α-SrAl₂O₄, at 300 kelvin / r2SCAN meta-GGA / frequency below which heat is carried (50%): 50 cm-1 / frequency below which heat is carried (90%): 342 cm-1
Y₄N₂Se₂S in C2/m, No. 12, at 300 kelvin / r2SCAN meta-GGA / frequency below which heat is carried (50%): 60 cm-1 / frequency below which heat is carried (90%): 158 cm-1
Mg₃TeO₆ in R3̄, No. 148, at 600 kelvin / r2SCAN meta-GGA / frequency below which heat is carried (50%): 82 cm-1 / frequency below which heat is carried (90%): 207 cm-1
Mg3WN3 in Cmcm, at 300 K / r2SCAN meta-GGA / frequency below which heat is carried (50%): 72 cm-1 / frequency below which heat is carried (90%): 230 cm-1
Cu₃VSe₂S₂ in Cmm2, No. 35, at 300 kelvin / r2SCAN meta-GGA / frequency below which heat is carried (50%): 43 cm-1 / frequency below which heat is carried (90%): 72 cm-1
Pd₂SnO₆ in C2/m, No. 12, at 600 kelvin / r2SCAN+rVV10 / frequency below which heat is carried (50%): 115 cm-1 / frequency below which heat is carried (90%): 239 cm-1
MgS in P6₃mc, No. 186, at 300 kelvin / r2SCAN meta-GGA / frequency below which heat is carried (50%): 95 cm-1 / frequency below which heat is carried (90%): 181 cm-1
V₂B₃ in Cmcm, No. 63, at 600 kelvin / r2SCAN meta-GGA / frequency below which heat is carried (50%): 143 cm-1 / frequency below which heat is carried (90%): 248 cm-1
Ba4YMn3O12 in R-3m, at 300 K / r2SCAN+U / frequency below which heat is carried (50%): 63 cm-1 / frequency below which heat is carried (90%): 229 cm-1
SrSO₄ in P6₄22, No. 181, at 300 kelvin / r2SCAN meta-GGA / frequency below which heat is carried (50%): 50 cm-1 / frequency below which heat is carried (90%): 130 cm-1
CaAl₂Te₄ in P4/nbm, No. 125, at 600 kelvin / r2SCAN+rVV10 / frequency below which heat is carried (50%): 38 cm-1 / frequency below which heat is carried (90%): 298 cm-1
Pr₃Au₃Bi₄ in I4̄3d, No. 220, at 300 kelvin / r2SCAN+rVV10 / frequency below which heat is carried (50%): 22 cm-1 / frequency below which heat is carried (90%): 55 cm-1
CuCo3Sn2S8 in Imm2, at 600 K / r2SCAN meta-GGA / frequency below which heat is carried (50%): 46 cm-1 / frequency below which heat is carried (90%): 105 cm-1
PtSiSb in Pbca, No. 61, at 300 kelvin / r2SCAN meta-GGA / frequency below which heat is carried (50%): 58 cm-1 / frequency below which heat is carried (90%): 105 cm-1
Cu₂SiSeS₂ in Imm2, No. 44, at 300 kelvin / r2SCAN meta-GGA / frequency below which heat is carried (50%): 34 cm-1 / frequency below which heat is carried (90%): 110 cm-1
Mg₃₀CdZnO₃₂ in P4/mmm, No. 123, at 300 kelvin / r2SCAN meta-GGA / frequency below which heat is carried (50%): 68 cm-1 / frequency below which heat is carried (90%): 284 cm-1
CsTmS₂ in R3̄m, No. 166, at 600 kelvin / r2SCAN+rVV10 / frequency below which heat is carried (50%): 48 cm-1 / frequency below which heat is carried (90%): 109 cm-1
Ca₃Bi₂Te₆ in R3̄m, No. 166, at 300 kelvin / r2SCAN+rVV10 / frequency below which heat is carried (50%): 35 cm-1 / frequency below which heat is carried (90%): 78 cm-1
BaCrF₅ in P2₁2₁2₁, No. 19, at 300 kelvin / r2SCAN+U / frequency below which heat is carried (50%): 46 cm-1 / frequency below which heat is carried (90%): 174 cm-1
MgMnVF₆ in P4₂nm, No. 102, at 300 kelvin / r2SCAN+U / frequency below which heat is carried (50%): 81 cm-1 / frequency below which heat is carried (90%): 191 cm-1
CuAuSe₂S₂ in P2₁/m, No. 11, at 300 kelvin / r2SCAN meta-GGA / frequency below which heat is carried (50%): 35 cm-1 / frequency below which heat is carried (90%): 72 cm-1
Ti2GeSi3 in Pmmn, at 600 K / r2SCAN meta-GGA / frequency below which heat is carried (50%): 148 cm-1 / frequency below which heat is carried (90%): 292 cm-1
CuAlTe2 in I-42d, at 300 K / r2SCAN+rVV10 / frequency below which heat is carried (50%): 33 cm-1 / frequency below which heat is carried (90%): 80 cm-1
Ba₂MnS₃ in Pnma, No. 62, at 300 kelvin / r2SCAN+rVV10 / frequency below which heat is carried (50%): 38 cm-1 / frequency below which heat is carried (90%): 99 cm-1
AgTaWO₆ in R3, No. 146, at 300 kelvin / r2SCAN meta-GGA / frequency below which heat is carried (50%): 103 cm-1 / frequency below which heat is carried (90%): 323 cm-1
PdSnF₆ in P3̄1c, No. 163, at 600 kelvin / r2SCAN meta-GGA / frequency below which heat is carried (50%): 46 cm-1 / frequency below which heat is carried (90%): 129 cm-1
Ti₃SnO₈ in P2, No. 3, at 600 kelvin / r2SCAN meta-GGA / frequency below which heat is carried (50%): 83 cm-1 / frequency below which heat is carried (90%): 264 cm-1
SrZnMn(PO₄)₂ in P1̄, No. 2, at 600 kelvin / r2SCAN+U / frequency below which heat is carried (50%): 52 cm-1 / frequency below which heat is carried (90%): 167 cm-1
CoAs2O4 in P42/m, at 300 K / r2SCAN+U / frequency below which heat is carried (50%): 47 cm-1 / frequency below which heat is carried (90%): 198 cm-1
Ag₅BS₄ in Pmmn, No. 59, at 300 kelvin / r2SCAN meta-GGA / frequency below which heat is carried (50%): 34 cm-1 / frequency below which heat is carried (90%): 189 cm-1
CuCd₂(PO₄)₂ in P1̄, No. 2, at 600 kelvin / r2SCAN meta-GGA / frequency below which heat is carried (50%): 48 cm-1 / frequency below which heat is carried (90%): 189 cm-1
perovskite CaZrS₃, at 300 kelvin / r2SCAN meta-GGA / frequency below which heat is carried (50%): 51 cm-1 / frequency below which heat is carried (90%): 153 cm-1